Computed values

When a two-dimensional (2D) nanosheet of GeSe (+2.25% uniaxial strain along a shortest lattice vector) is calculated with HSE06@PBE, the VBM depth below vacuum is 4.58 eV.